Calculations on Si on P's site at the Ga core of the perfect 60° dislocation in GaP (No. 216) (Burgers vector 1/2⟨110⟩, line along ⟨110⟩, glide plane (111), core structure: glide set, with a 5/7 ring and a single period, one defect per 15.4 Å of line) with r²SCAN yield a nearest-neighbor distance of Si at the dislocation core, charge state -1 of 2.37 Å, a q_Löwdin(Si) at the dislocation core, defect charge q = -1 of -0.06 e, a distance of the lowest-energy site from the dislocation core centre, charge state -1 of 3.1 Å and an excess Voronoi volume of its most stable site in the clean dislocation core, for charge state -1 of 15.8 %.